{"compound": "NiPt3S8", "space_group": "R-3m, No. 166", "system": "ε_biax = +0.8% in the (10-10) plane", "method": "OFR2", "computed bandgap energy [eV]": 0.4}
{"compound": "Al5CuIrTi", "space_group": "P3m1, No. 156", "system": "ε_biax = +3% in the (0001) plane", "method": "DFT (r2SCAN)", "electronic density of states near the Fermi level (within about 0.2 eV) [states/eV per atom]": 0.519, "E_strain [meV/atom]": 16.77, "mean in-plane stress σ_∥ (positive = tensile) [GPa]": 5.580}